When amorphous InGaZnO4 with an O vacancy, quenched at a rate of 3 K/ps (168-atom model no. 1) is calculated with HSE06 (relaxed in HSE06) + transition-state theory with r²SCAN prefactors (remark: a learned potential made the glass; not checked against measurements; the highest saddle's energy is only estimated), the log10 of the effective defect diffusivity in cm²/s at 100 °C, Fermi level at the conduction band minimum, including trapping at charge 0 is -21.3, the log10 of the effective defect diffusivity in cm²/s at 200 °C, Fermi level at the conduction band minimum, including trapping at charge 0 is -16.8, the log10 of the effective defect diffusivity in cm²/s at 300 °C, Fermi level at the conduction band minimum, including trapping at charge 0 is -13.9 and the log10 of the effective defect diffusivity in cm²/s at 400 °C, Fermi level at the conduction band minimum, including trapping at charge 0 is -12.0.